First-principles data

Calculations on AcLi3P2 (space group P-3m1, trigonal) with HISS yield a cell volume per atom of 18.9 Å³ per atom.
With r2SCAN, we obtain for Cu4Y4O4SeS3 (space group I4mm, tetragonal) a cell volume per atom of 15.5 Å³ per atom.
With EAM (force field), we obtain for AlNiCoTa (space group F-43m, cubic) a cell volume per atom of 13.7 Å³ per atom.
Calculations on Sn5GeSi5C (space group Cm) with PET-OMat-S (machine-learned potential) yield a cell volume per atom of 24.6 Å³ per atom.
Calculations on Au4Mn3 (space group I4/mmm, tetragonal) with PBEsol (remark: not the ground state) yield a cell volume per atom of 15.7 Å³ per atom.
With r2SCAN, we obtain for Sn2AgRh2 (space group P4/mbm, tetragonal) a cell volume per atom of 17.6 Å³ per atom.
With PBEsol, we obtain for In3GaP3As (space group Pm, monoclinic) a cell volume per atom of 24.7 Å³ per atom.
Calculations on VLaBaO4 (space group Cmcm, orthorhombic) with MACE-MPA-0 (machine-learned potential) yield a cell volume per atom of 14.8 Å³ per atom.
Calculations on In2Po5 (space group C2/m, monoclinic) with r2SCAN+D4 yield a cell volume per atom of 37.8 Å³ per atom.
With GAM, we obtain for MoSi3C4 (space group Fmm2, orthorhombic) a cell volume per atom of 11.2 Å³ per atom.
Calculations on Sn2HfGeO8 (space group Immm, orthorhombic) with PBEsol yield a cell volume per atom of 11.6 Å³ per atom.
Calculations on MoNb2Si2 (space group P4/mbm, tetragonal) with PET-MAD-S 1.6 (machine-learned potential) yield a cell volume per atom of 15.3 Å³ per atom.
Calculations on Cr4LuLa3C2Si4 (space group Amm2, orthorhombic) with PBEsol yield a cell volume per atom of 17.1 Å³ per atom.
Calculations on CuScCaSe3 (space group P21/m, monoclinic) with HSE06 yield a cell volume per atom of 22.2 Å³ per atom.
Calculations on La5P4Sb (space group C2/m, monoclinic) with PBEsol yield a cell volume per atom of 28.0 Å³ per atom.
Calculations on Zn3MgBa4Ge4 (space group Imm2, orthorhombic) with r2SCAN yield a cell volume per atom of 28.5 Å³ per atom.